Simulation summary

Au3Ge [I4/mcm], at 9 GPa / DFT (r2SCAN) / volume per atom: 16.9 Å3/atom
InAl5PAs5 [Pmm2] / DFT (PBEsol) / volume per atom: 23.3 Å3/atom
SrAu3Ga [I4mm] / DFT (r2SCAN) (remark: doubtful: it relaxed to a cell whose proportions differ from the given one's by over 8%) / volume per atom: 22.3 Å3/atom
GeSi8C3 [P3m1] / DFT (PBEsol) / volume per atom: 14.8 Å3/atom